{"compound": "Ta", "space_group": "Im-3m", "system": "C trapped at a vacancy", "method": "RPBE on rescaled r2SCAN geometries", "remark": "not checked against measurements", "log10 of the vacancy concentration per host atom required to trap 50% of the C at 100 °C": -6.5, "log10 of the vacancy concentration per host atom required to trap 50% of the C at 400 °C": -4.0, "log10 of the vacancy concentration per host atom required to trap 50% of the C at 800 °C": -2.9}
{"compound": "the reaction SiH2N(CH3)2* → N(CH3)2* + SiH2* on Mo(321)", "method": "rev-vdW-DF2", "length of the breaking N-Si bond in the transition state [Å]": 2.41, "magnitude of the imaginary frequency at the transition state in the rigid-slab approximation [cm-1]": 187, "net Bader charge of the adsorbate at the transition state [e]": -0.73, "ZPE difference between transition state and initial state [eV]": -0.04}
{"compound": "clean amorphous Al₂O₃ surface", "system": "ligand transfer O* + SO2Cl2 → O-SO2Cl* + Cl*, which hands Cl to a top Al atom (originally bonded to 3 O), surface unit cell of 1.11 nm²", "method": "r2SCAN+rVV10", "remark": "one patch of a glass that a learned potential made", "interatomic Cl-Al distance in the activated complex (bond made by the reaction) [Å]": 2.56, "interatomic S-O distance in the activated complex (bond made by the reaction) [Å]": 2.37, "sulfur-chlorine distance in the transition-state geometry, for the bond that breaks [Å]": 2.16, "lower bound on the imaginary-mode wavenumber of the transition state [cm-1]": 102}
{"compound": "the gas-phase dissociation MoO2(acac)2 → MoO2(acac) + acac", "system": "acac: acetylacetonato", "method": "B2GP-PLYP-D3(BJ)//ωB97X-D3(BJ)", "remark": "not checked against measurements", "BDE at 0 K [eV]": 3.56}
{"compound": "additional germanium atom in the amorphous SiO₂ matrix", "system": "q = 0, mean over supercells", "method": "r²SCAN", "remark": "a learned potential made the glass", "Bader charge on the germanium (Ge) atom before migration [e]": 0.88, "total magnetic moment in the initial state of migration [Bohr magnetons]": 0, "shortest interatomic distance to Ge in the initial state of migration [Å]": 1.81, "host strain energy at the start of the migration path [eV]": 5.23}
{"compound": "clean cobalt (0001) surface", "system": "reaction [C5H7O2]* + HfCl4 → Cl* + [C5H7O2]HfCl3* at a full inhibitor layer of acetylacetone (enol) (bound by Hacac → C5H7O2* + ½ H2; 2.7 per nm²), less one molecule per cell,, cell footprint 1.47 nm², gas pressure set to 10 Pa", "method": "transition-state theory on optB88-vdW//r2SCAN+rVV10", "remark": "not checked against measurements; a higher saddle may lie on the way; from a constrained structure, not a true saddle; the product can fall back, so it assumes a further step that takes 1 s; with estimated vibrations", "common logarithm of the net per-site reaction rate in s⁻¹ at 150 °C, competition from other reactions ignored": 0.7, "common logarithm of the net per-site reaction rate in s⁻¹ at 250 °C, competition from other reactions ignored": 0.8, "common logarithm of the net per-site reaction rate in s⁻¹ at 350 °C, competition from other reactions ignored": 0.9}
{"compound": "wurtzite-structure AlN containing 6.25 at.% zinc and 2.08 at.% tungsten relative to total cations", "system": "zero stress, single Al₄₄Zn₃WN₄₈ SQS, homogeneous polarization switching via the nonpolar h-BN-like phase", "method": "r2SCAN+rVV10", "remark": "not checked against measurements", "ferroelectric switching barrier [meV per formula unit]": 207.7, "relative energy of the reversed state (initial state = 0, dopants not redistributed) [meV per formula unit]": -5.7, "half the switched polarization along c [μC cm⁻²]": 133.2}
{"compound": "InGaZnO₄ quenched into the amorphous state at 3 K ps⁻¹", "system": "In atom (bonded to 5 O; 3.79 Å from the defect) at an O vacancy holding one H (charge +1; as H on metal; the missing O was bonded to 2 Ga and 1 Zn; nearest metals Ga at 1.7 Å, Zn at 1.8 Å, Ga at 2.1 Å, Zn at 3.6 Å and In at 3.6 Å)", "method": "r²SCAN", "remark": "not checked against measurements; a learned potential made the glass; includes a lasting rearrangement of the glass; without the cell's charged background, about 0.2 eV higher per unit of positive charge; with the core hole its sign may differ", "initial-state In 1s core-level binding energy shift relative to the In average in the defect-free film [eV]": -0.08, "In 1s BE shift (initial state only, same atom, defective minus pristine) [eV]": 0.04}
{"compound": "amorphous ternary oxide containing indium and gallium in a mole ratio of 1 to 2", "system": "O atom (neighbours Ga at 1.82 Å (which has 4 O), Ga at 1.88 Å (4 O), In at 2.15 Å (4 O); 2.83 Å from the defect) at an O vacancy (charge +1; the missing O was bonded to 1 In and 3 Ga; nearest metals Ga at 2.1 Å, In at 2.1 Å, Ga at 2.2 Å, Ga at 2.4 Å and Ga at 3.2 Å)", "method": "LAK on r2SCAN geometries", "remark": "a learned potential made the glass; it may ionize in a larger cell; this form is never the stable one in HSE06", "site-projected s spin magnetisation (PAW sphere) [electrons]": 0.011, "p component of the local spin magnetization in the PAW sphere [electrons]": 0.051}
{"compound": "reaction Al(iPr-amd)(C2H5)* → Al(iPr-amd)* + C2H5* on Al/Ni-terminated NiAl(110)", "system": "iPr-amd: N,N'-diisopropylacetamidinate", "method": "r2SCAN+rVV10//rev-vdW-DF2", "remark": "the same calculation in rev-vdW-DF2 missed its lab check", "forward activation barrier from the adsorbed reactant [eV]": 0.60}
{"compound": "BeCu", "space_group": "Pm3̄m", "system": "glide on (112) with slip vector 1/2[111̄]", "method": "PBEsol on r2SCAN geometries", "remark": "not checked against measurements", "γ_usf with in-plane atomic positions held fixed and relaxation along the plane normal [mJ/m²]": 826, "generalized stacking fault energy (GSFE) at the end of the slip path, relaxed only normal to the fault plane [mJ/m²]": 385}
{"compound": "otherwise clean GaP(001) with the (2×4) mixed-dimer reconstruction", "system": "reaction H2(g) + CH3* → H* + CH4(g) (exchange with a surface group; the molecule's H atom bonds to the surface group's C atom, and the rest of the molecule stays on the surface) at a surface Ga atom, neighbouring P site occupied by H, cell area 2.36 nm²", "method": "transition-state theory on ωB97M-V//r2SCAN+rVV10", "remark": "not checked against measurements", "log10(rate/s⁻¹) per free site from the gas at 1 Torr, 400 °C": -9.3, "log10(rate/s⁻¹) per free site from the gas at 1 Torr, 550 °C": -6.9, "log10(rate/s⁻¹) per free site from the gas at 1 Torr, 700 °C": -5.2}